DFT results

GaP/Al0.5Ga0.5P on Al0.5Ga0.5P(001) / HSE06 + SOC / CBM of Al0.5Ga0.5P relative to GaP: -0.260 eV / VBM of GaP relative to Al0.5Ga0.5P: 0.311 eV / calculated Eg(GaP): 2.18 eV / calculated Eg(Al0.5Ga0.5P): 2.23 eV